rev-vdW-DF2 gives tBuOH adsorbed on bare Co(0001) (coverage 1.19 per nm², intact) (remark: the same calculation in r2SCAN+rVV10 missed its lab check) an adsorption energy E_ads (negative = exothermic) of -0.70 eV. ωB97M-V//ωB97X-D3(BJ) gives electron-impact dissociative attachment of FeOF2 gas forming FeF2 and O⁻ (remark: not checked against measurements; unsure, as CCSD(T) disagrees; the double hybrid and the other functionals disagree) a thermochemical onset at 0 K of 0.38 eV. r2SCAN predicts that an O atom (neighbours Zn at 1.93 Å (which has 4 O), Zn at 1.97 Å (4 O), Ga at 1.99 Å (3 O), Zn at 2.28 Å (5 O); 2.59 Å from the defect) at an O vacancy (charge +1; the missing O was bonded to 1 Ga and 2 Zn; nearest metals Ga at 1.7 Å, Zn at 2.0 Å, Zn at 2.3 Å, Ga at 3.2 Å and Ga at 3.5 Å) in gallium zinc oxide (amorphous, 1 Ga per 2 Zn) (remark: a learned potential made the glass; this form is never the stable one in HSE06) has a s-orbital spin population in the atom's PAW sphere of 0.006 electrons and a p-orbital spin population in the atom's PAW sphere of 0.060 electrons. HSE06 on r2SCAN+rVV10 geometries gives multilayer WSe2 with 4 layers in AbA–BcB–CbC–BcB registry (sites lettered from the bottom, anions in capitals) (remark: not checked against measurements) an average electrostatic potential at the atoms of layer 2 relative to those of layer 1 (layers numbered from the bottom) of -37.1 mV, an average electrostatic potential at the atoms of layer 3 relative to those of layer 2 (layers numbered from the bottom) of -0.6 mV and an average electrostatic potential at the atoms of layer 4 relative to those of layer 3 (layers numbered from the bottom) of -7.6 mV. HSE06-D3(BJ)//r2SCAN+rVV10 gives the reaction Ga(acac)2* + F* + Sn(acac)2(g) → Ga(acac)3* + SnF(acac)(g) at the added Ga atom (originally bonded to 6 F) on GaF3(01-12) with one added GaF3 unit (2.01 nm² cell) (remark: not checked against measurements; a state may be metastable; crowded by its periodic images) a reaction energy of the ligand uptake step of 0.43 eV. r2SCAN on r2SCAN+rVV10 geometries gives an isolated slab of 10 cation layers cleaved from bulk rutile TiO2 (P42/mnm) along the (001) plane (2×2 cell, with 2 H2O taken up on each face per 84 Å² cell) (remark: the same calculation in r2SCAN+rVV10 missed its lab check) a γ_surf (mean of both faces, relative to the crystal and free H2O at 0 K) of 0.93 J/m^2 and a mean H2O uptake energy per molecule, relative to the adsorbate-free film (negative if downhill) of -1.331 eV. PBEsol on rescaled r2SCAN geometries gives a suspended (10-10)-oriented film, 0.56 nm in thickness, of Pd2Si (#189) (7 atomic layers, both faces Pd-terminated and cut 0.34 Å above the next Si layer, 300 K, current along [1-210]) (remark: not checked against measurements) a Sharvin conductance per unit width with E_F shifted by -0.2 eV of 3.44 G₀/nm, a Sharvin conductance per unit width with E_F shifted by -0.1 eV of 2.98 G₀/nm, a Sharvin conductance per unit width with E_F shifted by +0.1 eV of 2.04 G₀/nm and a Sharvin conductance per unit width with E_F shifted by +0.2 eV of 2.03 G₀/nm. r2SCAN+rVV10 predicts that NH adsorbate on a clean CoSi2(111) substrate ending in a Si/Co/Si trilayer (coverage 0.91 per nm², intact) (remark: not checked against measurements; a bond of the surface opens) has an adsorption energy E_ads (negative = exothermic) of -4.84 eV. B2GP-PLYP-D3(BJ)//ωB97X-D3(BJ) predicts that the gas-phase dissociative ionization e⁻ + AsH2(SiMe3) → AsH2 + SiMe3⁺ + 2 e⁻ (remark: not checked against measurements) has a thermochemical onset at 0 K of 9.10 eV. B3LYP-D4/C-PCM with no outer waters gives the neutral complex [TaO(OH)3(H2O)2] in water (distorted octahedral, singlet) a harmonic wavenumber of the highest-frequency mode of 3827 1/cm. BEEF-vdW on rescaled rev-vdW-DF2 geometries predicts that inward diffusion of O at the Al-terminated γ-TiAl(110) surface (indices of the four-atom cell, 1.5 O atoms/nm², from its most stable site up to 2.15 Å deep to that 2.15 to 5 Å deep) (remark: not checked against measurements) has an effective barrier for the overall process, ZPE not included of 1.35 eV. r2SCAN gives an In atom (bonded to 6 O; 3.59 Å from the defect) at interstitial H (charge -1; as H on metal; nearest metals Zn at 1.7 Å, In at 1.9 Å, Zn at 2.4 Å, In at 3.1 Å and Ga at 3.5 Å) in glassy InGaZnO4 (remark: not checked against measurements; a learned potential made the glass; usually not the lowest form at this charge; without the cell's charged background, about 0.2 eV higher per unit of positive charge; with the core hole its sign may differ) an initial-state In 1s core-level binding energy shift relative to the In average in the defect-free film of -0.39 eV and a defect-induced initial-state shift in the In 1s binding energy of the same atom of -0.09 eV. rev-vdW-DF2//r2SCAN+rVV10 gives the reaction [C5H13O2Si]* + Mo(cht)(CO)3 → [C5H13O2Si]Mo(cht)(CO)2* + CO (Mo(cht)(CO)3 = tricarbonyl(cycloheptatriene)molybdenum) at a full inhibitor layer of trimethoxy(propyl)silane (bound by Si(nPr)(OMe)3 + H* → SiC5H13O2* + CH4O; 2.8 per nm²), less one molecule per cell, on OH-terminated amorphous SiO2 (4.1 OH nm⁻²) (1.45 nm² cell) (remark: not checked against measurements; one patch of a glass that a learned potential made; the slab has a lower form) a ΔE, separated reactants → adsorbed products of 0.82 eV and a reaction energy from the separated reactants to the separated products of 0.94 eV. r2SCAN+rVV10 predicts that boron-doped Al0.75Sc0.25N, hexagonal BN-like polymorph with planarity enforced, 8.33% cation-site doping (clamped to the wurtzite phase's (0001) plane at +1% biaxial strain, one quasi-random Al32Sc12B4N48 cell) (remark: not checked against measurements) has an energy referenced to the wurtzite film of 172.3 meV per formula unit. LAK on r2SCAN geometries predicts that an O atom (bonded to 1 In and 2 Ga; 2.84 Å from the defect) at an O vacancy holding one H (charge +1; as H on metal; the missing O was bonded to 2 In, 1 Ga and 1 Zn; nearest metals Ga at 1.8 Å, In at 2.1 Å, Zn at 2.5 Å, In at 2.5 Å and In at 3.6 Å) in amorphous In-Ga-Zn-O (In:Ga:Zn = 2:3:1) (remark: such values missed their lab check; a learned potential made the glass) has a C_Q(¹⁷O) of 4.55 MHz. ωB97M-V//ωB97X-D3(BJ) predicts that gaseous FeCp2 (name: bis(cyclopentadienyl)iron) has an adiabatic IP of 6.44 eV.